Simulation summary

r2SCAN meta-GGA gives the (0001) surface of Ce5AgSn3 in P63/mcm (ending in Ce2Ag over Ce3Sn3) a work function Φ of 2.79 eV. r2SCAN meta-GGA predicts that the (01-12) face of Mg2NiCu3 in R-3m, #166 (a half layer of Mg termination above 2 Cu) has a work function Φ of 3.93 eV. r2SCAN meta-GGA gives the (011) face of La2NiRhGe4 in Amm2, #38 (La termination above Ge and Ni) a work function Φ of 3.04 eV. r2SCAN meta-GGA predicts that the (111) face of Y4RhAl in F-43m, #216 (4 Y termination above 3 Rh) has a work function Φ of 3.07 eV.